Computed values

O at the (11-24)[1-100] symmetric tilt grain boundary in hcp Ru, interstitial segregant, 3.1 atoms/nm² of boundary by r²SCAN + Landauer transport (remark: this method missed its lab check on pure metals' clean boundaries; may not be converged) => excess specific resistance relative to the clean boundary -0.141 fΩ m², Sharvin-corrected specific resistance 0.602 fΩ m², mean electron reflection probability 51.4 %, area-normalized Landauer conductance 0.8551 ×10¹⁵ S/m²
bcc-Mo Σ11[1-10](113) STGB with O impurities, interstitial segregant, 3.04 atoms/nm² of boundary by LAK + Landauer transport (remark: the same calculation in r2SCAN missed its lab check on pure metals' clean boundaries; may not be converged) => excess specific resistance relative to the clean boundary 0.239 fΩ m², Sharvin-corrected specific resistance 1.15 fΩ m², mean electron reflection probability 57.5 %, area-normalized Landauer conductance 0.5001 ×10¹⁵ S/m²
Ni at the (221)[1-10] Σ9 STGB of fcc Cu, solute in place of Cu, solute density per area 2.61 nm⁻² by LAK + Landauer transport (remark: the same calculation in r2SCAN missed its lab check on pure metals' clean boundaries; the solute hardly binds there; the solute's site lies off the boundary plane; may not be converged) => excess specific resistance relative to the clean boundary 0.049 fΩ m², Sharvin-corrected specific resistance 0.303 fΩ m², mean electron reflection probability 25.6 %, area-normalized Landauer conductance 0.8458 ×10¹⁵ S/m²
Co-substituted Σ5 (310)[001] STGB (Al site) of CsCl-type NiAl, solute coverage of 1.29 nm⁻² by LDA + Landauer transport (remark: the same calculation in r2SCAN missed its lab check on pure metals' clean boundaries; the functionals differ widely on the added resistance; what a magnetic solute adds depends strongly on the functional; may not be converged) => excess specific resistance relative to the clean boundary 0.089 fΩ m², Sharvin-corrected specific resistance 0.639 fΩ m², mean electron reflection probability 39.2 %, area-normalized Landauer conductance 0.6136 ×10¹⁵ S/m²